perovskite LaLuO3, (111) film at +2% biaxial strain, space group P21/c / r2SCAN+rVV10 (remark: not checked against measurements) / E(strained) − E(stress-free) 33.0 meV per formula unit / average in-plane stress (tensile positive) 4.0 GPa